- Pr2Zr2O5S2 [No. 139]: DFT (r2SCAN) (remark: doubtful) hole mass (harmonic mean over directions) 3.778 m_e
- CoNi5O8 [F-43m], -2% biaxial strain in the (111) plane: DFT (PBEsol) (remark: doubtful) lattice constant a 7.990 Å, density 6.262 g/cm³, mean distance to the nearest neighbour 1.872 Å, shortest distance from Ni to its first shell of neighbours 1.859 Å, longest distance from Ni to its first shell of neighbours 1.937 Å, strain normal to the (111) plane 2.150 %